According to r2SCAN meta-GGA, monoclinic ordered CuAlSe<sub>1.5</sub>S<sub>0.5</sub> in C2, monoclinic (at 600 K) has a frequency below which heat is carried (50%) of 32 cm-1 and a frequency below which heat is carried (90%) of 60 cm-1.